First-principles data

rev-vdW-DF2 run on CH2CC adsorbed on Ni/Si-terminated NiSi(111) finished: closest C(ads)–Si(surf) contact = 1.88 angstrom, closest C(ads)–Ni(surf) contact = 2.12 angstrom, largest C-C bond length inside the adsorbate = 1.47 angstrom, adsorbate C–H bond length = 1.10 angstrom